First-principles data

Calculations on CdZnSi2As4 (I-4) with r2SCAN meta-GGA (remark: signs depend on the cell's orientation) yield a piezoelectric tensor component e14 of 0.03 C/m2, a piezoelectric tensor component e15 of 0.01 C/m2, a piezoelectric tensor component e31 of 0.00 C/m2 and a piezoelectric tensor component e36 of -0.15 C/m2.